Computed values

Al4Ga2Ba (Cmmm, orthorhombic); DFT (PBEsol); Hill shear modulus: 28.94 GPa; polycrystalline Young's modulus (Hill): 73.66 GPa; isotropic Poisson ratio (VRH): 0.273; longitudinal wave velocity of the polycrystalline aggregate: 4.576 km s⁻¹; speed of sound (shear waves, polycrystal): 2.558 km s⁻¹; θD^el: 309.1 K